Calculated properties

[r2SCAN+rVV10] AcCl6KRb2 in P21/c, monoclinic: mean Bader charge (Rb) = 0.87 e, mean Bader charge (K) = 0.86 e, mean Bader charge (Ac) = 2.25 e, mean Bader charge (Cl) = -0.81 e
[r²SCAN] La2Mg3Cu9 in C222: colour CIELAB (L*) = 81, colour CIELAB (a*) = 1, colour CIELAB (b*) = 0.00, colour CIELAB (C*) = 2